{"formula": "Mn1 Ni1 Sc1 Si2", "sg": "I-4m2", "xc": "r²SCAN", "EFG Vzz (Sc) [×10²¹ V/m²]": 0.27, "ηQ(Sc)": 0.03, "magnitude of the Sc quadrupole coupling constant [MHz]": 1.46, "highest nuclear quadrupole resonance frequency of scandium [MHz]": 0.312, "EFG Vzz (Mn) [×10²¹ V/m²]": -0.82, "ηQ(Mn)": 0.19}